DFT results

r²SCAN run on Nb2AsP [Pc] finished: shortest Nb–X distance (X in the first shell) = 2.559 Å, maximum distance from Nb to its first-shell neighbors = 2.606 Å
r²SCAN run on YNbSe4 [C2/c] finished: shortest Nb–X distance (X in the first shell) = 2.444 Å, maximum distance from Nb to its first-shell neighbors = 2.721 Å
r²SCAN run on fergusonite LaNbO4 [C2/c] finished: shortest Nb–X distance (X in the first shell) = 1.851 Å, maximum distance from Nb to its first-shell neighbors = 1.908 Å